Computed values

| formula | symmetry | functional | result |
|---|---|---|---|
| monoclinic Hf₅S₈ | C2/m | r²SCAN | imaginary part of the dielectric constant due to interband transitions at 3 eV 4.8; imaginary part of the dielectric constant due to interband transitions at 5 eV 5.1 |
| CdSn2O2Br2 | C2/m | r2SCAN + SOC | energy separation of the spin-split valence bands 0.00 meV; valence-band spin-splitting coefficient α 0.00 eV Å; conduction-band spin splitting Δc 0.00 meV; conduction band spin splitting parameter αc 0.00 eV Å |